Calculated properties

We ran r2SCAN on the neutral O vacancy in tetragonal Zr3SnO8 in I-42m (site 8i at 0.24 0.24 0.4, O-rich) (remark: Another defect let the crystal relax to a form that is 2 meV per atom lower, so the crystal is unstable at 0 K) and found that its unrelaxed formation energy is 5.11 eV and its change of net moment is 0.0 μB.